Computed values

[PET-OMat-S (machine-learned potential)] LuNi4Au in F-43m, on the lattice of HfNi4Au (remark: without LO-TO splitting): top zone-centre optical mode = 355 1/cm
[GLLB-SC] cubic Ba3PCl3 in Pm-3m, cubic: direction-averaged hole mass mh (harmonic mean) = 0.462 mₑ
[r2SCAN meta-GGA] monoclinic gallium(III) oxide: lowest q = 0 optical phonon frequency ν_opt (minus sign if imaginary) = 111.3 1/cm, average ε∞ = 3.773, orientationally averaged refractive index in the long-wavelength limit = 1.942; vs expt.: electronic permittivity 3.6 (β), refractive index 1.95 (β, at 589 nm)
[DFT-LDA] tetragonal SrZn2GaSi in I4mm, tetragonal: volume = 18.2 A^3/atom
[PET-OMat-S (machine-learned potential)] orthorhombic ScHf4Ti in Amm2, orthorhombic, (100) biaxial strain, ε = -2.4% (remark: without LO-TO splitting): top zone-centre optical mode = 226 1/cm
[DFT (PBEsol)] hexagonal ordered Ba0.5Ca0.5Se in P6_3/mmc, hexagonal: volume = 29.6 A^3/atom
[DFT (PBEsol)] NaAlMo2O8 in P-3m1: lowest q = 0 optical phonon frequency ν_opt (minus sign if imaginary) = 47.85 1/cm, average ε∞ = 3.300, orientationally averaged refractive index in the long-wavelength limit = 1.817
[HSE06 hybrid DFT] orthorhombic WMoRu3Ag3 in Amm2, orthorhombic, fixed WMoRu3Ir3 cell: calculated Eg = 0.00 eV
[PET-OMat-S+D3(BJ) (machine-learned potential)] monoclinic BiSbSTeSe in Cm, monoclinic, (100) biaxial strain, ε = +1%: lowest q = 0 optical phonon frequency ν_opt (minus sign if imaginary) = 43.30 1/cm
[HSE06+BSE] tetragonal SiC (silicon carbide) in P4_2/mnm, tetragonal: real part of the complex refractive index at 589 nm with excitonic effects = 2.672; vs expt.: SiC (4H, P63mc): refractive index 2.712
[vdW-DF2] TiAu2Al in P63/mmc: volume = 19.1 A^3/atom
[PET-OMAD-S (machine-learned potential)] cubic Y2CuAu in Fm-3m, cubic (remark: without LO-TO splitting): top zone-centre optical mode = 164 1/cm
[DFT (PBEsol)] tetragonal ordered Ge0.5Si0.5NbSb in P-4m2, tetragonal: lowest q = 0 optical phonon frequency ν_opt (minus sign if imaginary) = 104.8 1/cm, phonon-limited basal-plane resistivity at 300 K = 21.00 μΩ cm, phonon resistivity ρph parallel to c at T = 300 K = 26.72 μΩ cm, electron-phonon mass enhancement parameter λ = 0.106, electron mean free path (EMFP) at 300 K = 19.65 nm
[optB88-vdW] tetragonal Ag4CuGaAs in P4/mmm, tetragonal, fixed Pd4CuGaAs cell: density of states within about 0.2 eV of the Fermi energy = 0.298 states/eV per atom
[DFT (PBEsol)] tetragonal ordered Sc0.125Ga0.75Al0.125N in P-42m, tetragonal: volume = 11.6 A^3/atom
[SCAN] tetragonal ScTaO4 (scandium tantalate) in I-4m2, tetragonal: direction-averaged hole mass mh (harmonic mean) = 1.859 mₑ
[r2SCAN meta-GGA] tetragonal TaIr in I4_1/amd, tetragonal: in-plane ρ0 × λ (⊥ c) = 11.47 10⁻¹⁶ Ω m², c-axis resistivity–mean free path product = 12.19 10⁻¹⁶ Ω m²
[r2SCAN+D3(BJ)] PtTiTe3S in P3m1, on the lattice of PtPdTe3S: density of states within about 0.2 eV of the Fermi energy = 0.564 states/eV per atom, spin polarization near the Fermi level = 72.64 %, maximum spin magnetic moment on a single atom = 0.402 Bohr magnetons
[r2SCAN meta-GGA] monoclinic Ca5As5P3 in Cm, monoclinic: low-frequency dielectric constant = 16.8
[r2SCAN+D3(BJ)] orthorhombic ScV3O4Br4 in Fmm2, orthorhombic: mean separation ⟨d⟩ between vanadium and its 4 closest neighbors = 2.039 angstrom
[MACE-MPA-0+D3(BJ) (machine-learned potential)] Ca2AgO6I in R3: lowest q = 0 optical phonon frequency ν_opt (minus sign if imaginary) = 47.99 1/cm
[r2SCAN+D3(BJ)-ATM] rhombohedral ordered Cd0.25Zn0.75Se0.75Te0.25 in R3m, rhombohedral (remark: doubtful): average ε∞ = 6.870, orientationally averaged refractive index in the long-wavelength limit = 2.621
[DFT-LDA] AgMn2TlTe4 in I-42m: volume = 30.7 A^3/atom
[TASK] orthorhombic ordered RbCuS0.5Se0.5 in Amm2, orthorhombic: electron effective mass = 0.44 mₑ